Computed values

- BaCuScS3 (Cmcm): r²SCAN+rVV10 modulus of rigidity 42 GPa, elastic modulus (E) 104 GPa
- Li2CaTiO4 (I-42m): r²SCAN+rVV10 magnetic moment per atom 0.00 μB per atom